With GGA-PBEsol, we obtain for Ba3Lu2S6 (space group I4/mmm) a lowest ω_opt(Γ) (< 0 if imaginary) of 30.75 cm^-1, an ε_∞ (isotropic average) of 5.588 and a n_∞ (orientational average) of 2.364.
With r²SCAN, we obtain for Ir3Rh (space group Pm-3m) a lowest ω_opt(Γ) (< 0 if imaginary) of 137.2 cm^-1.
With r²SCAN, we obtain for AgBiS2 (silver bismuth sulfide) (space group P-4m2) (lattice fixed to that of AgInS2) a lowest ω_opt(Γ) (< 0 if imaginary) of -69.65 cm^-1.
Calculations on TiPtCu (space group P-6m2) with GGA-PBEsol yield a lowest ω_opt(Γ) (< 0 if imaginary) of 20.59 cm^-1.
With r²SCAN, we obtain for K2SnBr4 (space group C2/m) a lowest ω_opt(Γ) (< 0 if imaginary) of 32.25 cm^-1.
Calculations on AgPbCl3 (space group Pm) with r²SCAN yield a lowest ω_opt(Γ) (< 0 if imaginary) of 30.67 cm^-1, an ε_∞ (isotropic average) of 3.425 and a n_∞ (orientational average) of 1.851.
Calculations on Cu5Ga (space group Cmmm) with PET-OMat-S (machine-learned potential) yield a lowest ω_opt(Γ) (< 0 if imaginary) of 129.5 cm^-1.
With BLYP+SOC, we obtain for Fr2SnCl4 (space group I4/mmm) a lowest ω_opt(Γ) (< 0 if imaginary) of -58.33 cm^-1.
With r²SCAN, we obtain for SrZn2F6 (space group P-31m) a lowest ω_opt(Γ) (< 0 if imaginary) of 91.70 cm^-1, an ε_∞ (isotropic average) of 2.182, a n_∞ (orientational average) of 1.477 and a birefringence (n_e − n_o) of -0.023.
Calculations on TaPd2Pt (space group P4/mmm) with HISS yield a lowest ω_opt(Γ) (< 0 if imaginary) of 95.07 cm^-1.
With r²SCAN, we obtain for TlAsSe2 (space group R3m) (lattice fixed to that of TlAsTe2) a lowest ω_opt(Γ) (< 0 if imaginary) of -86.58 cm^-1.
With GGA-PBEsol, we obtain for MgHg3STe3 (space group Amm2) a lowest ω_opt(Γ) (< 0 if imaginary) of 19.11 cm^-1.
Calculations on LuSb2O4Cl (space group P4/mmm) (+2.4% biaxial strain in (100), no Poisson relaxation) with r²SCAN yield a lowest ω_opt(Γ) (< 0 if imaginary) of 58.09 cm^-1, an ε_∞ (isotropic average) of 5.380 and a n_∞ (orientational average) of 2.320.
Calculations on SiGe7 (space group P-4m2) with PET-MAD-S 1.6 (machine-learned potential) yield a lowest ω_opt(Γ) (< 0 if imaginary) of 67.50 cm^-1.
Calculations on CaLiSn (space group I4/mmm) (on the lattice of CaLiBi) with PET-OMAD-S (machine-learned potential) yield a lowest ω_opt(Γ) (< 0 if imaginary) of 59.84 cm^-1.
With GGA-PBEsol, we obtain for Zr4N (space group Pm-3m) a lowest ω_opt(Γ) (< 0 if imaginary) of 166.8 cm^-1.
Calculations on alpha-nitrogen (N) with vdW-DF-cx (remark: doubtful: the result may have an error that comes from the set-up or the analysis) yield a lowest ω_opt(Γ) (< 0 if imaginary) of 43.60 cm^-1.
With rVV10, we obtain for Sn3TeSe5 (space group R3) (-0.75% biaxial strain parallel to (0001)) a lowest ω_opt(Γ) (< 0 if imaginary) of 48.30 cm^-1.
Calculations on GeSiCSn (space group Cc) (at 10 GPa) with DFT-LDA yield a lowest ω_opt(Γ) (< 0 if imaginary) of 97.72 cm^-1.
With GGA-PBEsol, we obtain for manganese aluminum boride MAB phase (+3% biaxial strain parallel to (001)) a lowest ω_opt(Γ) (< 0 if imaginary) of 207.9 cm^-1.
With SevenNet-0 (machine-learned potential), we obtain for MgPb5 (space group P-62m) a lowest ω_opt(Γ) (< 0 if imaginary) of 22.66 cm^-1.
Calculations on TaFeIrZn (space group F-43m) with GGA-PBEsol yield a lowest ω_opt(Γ) (< 0 if imaginary) of 172.3 cm^-1.
Calculations on B2Ga2Al3P7 (space group R3m) (on the lattice of B2Ga2Al3As7) with PET-OMat-S (machine-learned potential) yield a lowest ω_opt(Γ) (< 0 if imaginary) of 52.90 cm^-1.
Calculations on YNiCu (space group P-6m2) with MACE-MPA-0 (machine-learned potential) yield a lowest ω_opt(Γ) (< 0 if imaginary) of 111.4 cm^-1.